Calculated properties

* Σ7(123) Mo GB whose interstitial site 1 is occupied by S: r2SCAN (CP2K, on a learned potential's structure, mesh ang: 42, transmission mesh ang: 260) area-specific resistance (ASR) 1.000 fΩ m²
* Ru(10$\bar{1}$3) GB with O_i at site 1 and O_i at site 3: r2SCAN (CP2K, on a learned potential's structure, mesh ang: 28, transmission mesh ang: 260) area-specific resistance (ASR) 0.849 fΩ m²
* a Σ5(310) grain boundary in Cu with its tight atom taken out: r2SCAN (CP2K, on a learned potential's structure, mesh ang: 28, transmission mesh ang: 130) area-specific resistance (ASR) 0.164 fΩ m²
* Σ3(111) grain boundary in copper with oxygen segregated to interstitial site 2, in a 2-fold cell: r2SCAN (our DFT code, on a learned potential's structure, mesh ang: 28, transmission mesh ang: 130) area-specific resistance (ASR) 1.517 fΩ m²
* Σ5(210) symmetric tilt grain boundary in Cu with S on the large-volume substitutional site: LDA (SIESTA, on a learned potential's structure, basis: double-ζ polarised, mesh ang: 28, reach ang: 12, transmission mesh ang: 130) area-specific resistance (ASR) 0.804 fΩ m²
* Σ17(223) GB of Co with N inserted in cavity 1: r2SCAN (our DFT code, mesh ang: 32, transmission mesh ang: 130) area-specific resistance (ASR) 0.919 fΩ m²
* Ru (11$\bar{2}$1) GB whose interstitial sites 1 and 3 are occupied by S and O solutes respectively: r2SCAN (our DFT code, on a learned potential's structure, cutoff ev: 500, mesh ang: 28, transmission mesh ang: 130) area-specific resistance (ASR) 0.971 fΩ m²
* Σ17(410) GB of Cu with C inserted in cavity 3: LDA (SIESTA, on a learned potential's structure, single-ζ) area-specific resistance (ASR) 0.526 fΩ m²
* Σ3(112) CSL boundary in Ir hosting oxygen in interstitial void no. 1: r2SCAN (our DFT code, on a learned potential's structure) area-specific resistance (ASR) 0.652 fΩ m²
* W Σ9(114) GB + F (interstitial, site 1): r2SCAN (CP2K, on a learned potential's structure, mesh ang: 28, transmission mesh ang: 130) area-specific resistance (ASR) 1.650 fΩ m²
* Σ9(221) boundary in cobalt with fluorine substituting for the host atom at the large-volume site: r2SCAN (our DFT code) area-specific resistance (ASR) 1.042 fΩ m²
* a (10-12) grain boundary in Ru with C in hole 2: r2SCAN (CP2K, on a learned potential's structure, mesh ang: 28, transmission mesh ang: 130) area-specific resistance (ASR) 0.604 fΩ m²
* a Σ5(210) grain boundary in Co with S in hole 1: LDA (SIESTA, relaxed, basis: double-ζ polarised, mesh ang: 32, transmission mesh ang: 130) area-specific resistance (ASR) 0.924 fΩ m²
* a (11-21) grain boundary in Ru: r2SCAN (our DFT code, on a learned potential's structure, cutoff ev: 550, lead ang: 30, mesh ang: 32, transmission mesh ang: 200) area-specific resistance (ASR) 0.411 fΩ m²